When BeSe in F-43m, No. 216 (in shear on (111) along [-1-12], other stresses relaxed) is calculated with DFT (r2SCAN), the shear modulus (at small strain) is 47 GPa.

We ran optB88-vdW//rev-vdW-DF2 on CH2OH adsorbed on Ru(10-15) precovered with 1.2 dmpd per nm² (1.69 nm² cell, dmpd: 2,4-dimethylpentadienyl) (remark: the same calculation in rev-vdW-DF2 missed its lab check on clean surfaces; the clean surface's cell may differ in width) and found that its change in adsorption energy from the clean surface (positive if weaker) is 0.07 eV.

We ran RPBE//r2SCAN+rVV10 on the etch step *OH + *OH → *O + H2O(g) (H2O forming from OH and a neighbouring OH; once the site has reacted with 2 HF) on WO3(001) (monoclinic phase, bare surface) (1.08 nm² cell) (remark: not checked against measurements; the initial surface may have a lower form) and found that its reaction energy (to the separated products) is 1.08 eV and its reaction energy (to the adsorbed products, before desorption) is -0.38 eV.

When a bilayer of MoSiGeN4 (N-Ge-N-Mo-N-Si-N from the bottom) on MoSi2N4 in AbBcBbA BcCaCcB stacking (sites lettered from the bottom, anions in capitals, strained to a common lattice) is calculated with HSE06 on r2SCAN+rVV10 geometries (remark: not checked against measurements), the valence band maximum relative to the vacuum above (at Γ) is -5.053 eV, the share of the valence band maximum on layer 1 from the bottom is 99 %, the share of the valence band maximum on layer 2 from the bottom is 1 %, the conduction band minimum relative to the vacuum above (at K) is -3.625 eV, the share of the conduction band minimum on layer 1 from the bottom is 0.00 % and the share of the conduction band minimum on layer 2 from the bottom is 100 %.